Calculated properties

C1 N2 Nb6 (P-31m) by HSE06 → electronic density of states near the Fermi level (within about 0.2 eV) 0.280 states/eV per atom
As1 P1 Sb2 Si2 Zn2 (C2) by PBEsol+D3(BJ) → mean atomic volume 23.1 Å³/atom
Ga3 La4 Tl1 (Pmm2) by r2SCAN → mean atomic volume 29.4 Å³/atom
Cd4 Hg1 S3 Se2(100) surface (Imm2), 8.4 Å film by Stillinger-Weber (force field) → surface energy per unit area 0.81 J m-2
Sc2ZrS3 (P63/mmc), neutral S vacancy (next to 6 Sc), 36-atom cell by PBEsol → electronic density of states near the Fermi level (within about 0.4 eV) 0.479 states/eV per atom
Bi2 K1 Mg2 Na1 (P4mm) by r²SCANh → computed largest spacing between adjacent energy levels near the Fermi level 1.065 eV, computed E_gap (HOMO-LUMO) 1.065 eV
Ag4 Al1 Zn2 (Cmmm), neutral Ag self-interstitial (Ag_i), 28-atom cell by PBEsol (remark: doubtful: the cells may differ in a second way, such as a distortion that only some of them made, so their differences needn't come from the stated change) → electronic density of states near the Fermi level (within about 0.4 eV) 0.259 states/eV per atom
Fe2 N3 Pt3 Ti6 V1 (C2/m) by r2SCAN → average distance from V to its 2 nearest neighbors 1.969 angstrom, average distance from Fe to its 2 nearest neighbors 1.886 angstrom
La6NSe3S2 (C2/m) by r²SCAN+D4+SOC (remark: doubtful: it includes the strain energy of another functional's geometry) → heat of formation -2.23 eV atom⁻¹
Co1 Cu2 Ni1(11-20) surface (P-6m2), 7.4 Å film by LDA (remark: doubtful: it includes the strain energy of another functional's geometry) → surface energy per unit area 2.93 J m-2
Mn3 O8 Te1 (P2), neutral O vacancy defect (Vac_O) (site 1 of 4), 24-atom cell by r²SCAN+rVV10 → electronic density of states near the Fermi level (within about 0.4 eV) 0.181 states/eV per atom, spin polarization around the Fermi energy 99.33 %, total spin magnetic moment of the cell 24 μB, largest single-site spin moment (m_max) 3.864 μB
P1 Pd2(111) surface (Fm-3m), 19.6 Å film by BEEF-vdW (remark: doubtful: it includes the strain energy of another functional's geometry) → surface energy per unit area 0.77 J m-2
As4 Cd1 Ga2 Si1 (I-42m) by PBEsol0 → computed band-gap energy 1.93 eV
In2 P1 Sb1(100) surface (C2), 17.5 Å film by HSE06 → surface energy per unit area 0.53 J m-2
Mg2PtPd (Cmmm) by BEEF-vdW → electronic density of states near the Fermi level (within about 0.4 eV) 0.250 states/eV per atom
Se10 Sn2 Ti2 Zr1 (C2/m) by rev-vdW-DF2 → heat of formation -0.83 eV atom⁻¹
In5 Sn2 (C2/m) by r2SCAN → a 10.62 angstrom, b-axis length 4.674 angstrom, c-axis lattice parameter 7.584 angstrom
As1 Nb8 P7 (P1) by PBEsol → a 4.719 angstrom, b-axis length 6.133 angstrom, c-axis lattice parameter 9.435 angstrom
Ti2GaC MAX phase (P63/mmc), (11-20) surface, 4.6 Å film by AM05 → computed band-gap energy 0.00 eV
Co2 Fe1 Hf3 (P-3m1), neutral Fe antisite on the Hf site (Fe_Hf) (next to 7 Co and 1 Fe), 36-atom cell, from the pure elements by BEEF-vdW (remark: doubtful: it includes the strain energy of another functional's geometry) → E_f 1.28 eV
Rh5Al (P4/mmm), (110) surface, 7.7 Å film by r2SCAN → work function 5.04 eV
Al4 Hf1 Ti2(101) surface (I4/mmm), 8.3 Å film by SOGGA → work function 4.39 eV
CoPt4Pd (P4/mmm) by PBEsol (remark: without LO-TO splitting) → highest-frequency Γ mode without LO–TO splitting 250 cm-1
Rh5 Ti1 Zn2(100) surface (I4/mmm), 9.8 Å film by LDA → work function 4.86 eV
Al1 K1 S2(001) surface (C2/c), 5.1 Å film by r2SCAN (remark: doubtful: the cells may differ in a second way, such as a distortion that only some of them made, so their differences needn't come from the stated change) → computed band-gap energy 3.50 eV
Cd2 Hg3 S5 Te1 Zn1 (P1) by HSE06 → alloy formation enthalpy from the P3 parent compounds Cd2Zn4S5Te and Cd2Hg4S5Te -0.245 meV/atom
As2 Ga6 P3 Sb1 (Pm), neutral Ga vacancy defect (Vac_Ga) (site 1 of 6), 24-atom cell by PBEsol+D3 (remark: doubtful: the moment doesn't fit the electron count, so bands are partly filled on this k-mesh) → total spin magnetic moment of the cell 0.767 μB, largest single-site spin moment (m_max) 0.092 μB
Cu3 Mg2 P1(10-10) surface (P63/mmc), 8.6 Å film by PBEsol → electronic density of states near the Fermi level (within about 0.2 eV) 0.218 states/eV per atom
Hf2 Ir3 Ru3 Sc3 Zr1 (Imm2) by HSE06 → mean atomic volume 16.7 Å³/atom
mitrofanovite Pt3Te4 (R-3m), Re substituting for Pt (next to 3 Pt and 3 Te), 1 in 12 by r2SCAN → electronic density of states near the Fermi level (within about 0.4 eV) 0.343 states/eV per atom
Cu2 Si1 Te3(100) surface (Imm2), 8.4 Å film by r2SCAN → surface energy per unit area 0.31 J m-2
C4 Ge3 Si1 (P-6m2), neutral Si antisite on the Ge site (Si_Ge) (site 2 of 2), 32-atom cell, from the pure elements by HSE06+D3(BJ) (remark: doubtful: it includes the strain energy of another functional's geometry) → E_f -1.09 eV